Computed values

Within PET-OMAD-S (machine-learned potential), Li3V3S5Se (space group Cm, #8) (biaxially strained by -1.5% in the (001) plane) is found to have a strain energy per atom of 3.247 meV per atom and a mean in-plane normal stress in the tension-positive convention of -2.446 GPa.

Within PET-MAD-S 1.6 (machine-learned potential), FeB-type ZrSi (biaxially strained by -0.8% in the (001) plane) is found to have a strain energy per atom of 2.046 meV per atom and a mean in-plane normal stress in the tension-positive convention of -2.353 GPa.

HgBr2 (space group P42/nmc) (-3% biaxial strain in the (001) plane) was studied in rev-vdW-DF2, where its strain energy per atom equals 3.368 meV per atom and its mean in-plane normal stress in the tension-positive convention equals -0.547 GPa.

Within rigid-ion Morse (force field), Ba2SrTi3O9 (space group Pm) (+1.2% biaxial strain in the (001) plane) (remark: doubtful) is found to have a strain energy per atom of 2.374 meV per atom and a mean in-plane normal stress in the tension-positive convention of 2.507 GPa.

An atomically thin sheet of MoTe2 (strained -1% along both in-plane axes) was studied in PBE, where its strain energy per atom equals 2.368 meV per atom and its average in-plane stress σ_2D (+ tensile, − compressive) equals -1.053 N/m.

InGaZnO4 (space group R3m, #160) (+1.5% equibiaxial strain in (0001), other strain components zero) was studied in r2SCAN, where its strain energy per atom equals 6.703 meV per atom and its mean in-plane normal stress in the tension-positive convention equals 5.823 GPa.

Within PBEsol, La2TaSbO8 (space group Cm) (-1% biaxial strain in the (010) plane) is found to have a strain energy per atom of 1.879 meV per atom and a mean in-plane normal stress in the tension-positive convention of -2.235 GPa.

briartite (Cu2FeGeS4) (uniaxially strained by +0.8% along [001]) was studied in SevenNet-0 (machine-learned potential) (remark: not the ground state), where its strain energy per atom equals 0.146 meV per atom and its uniaxial stress (tension positive) equals 0.321 GPa.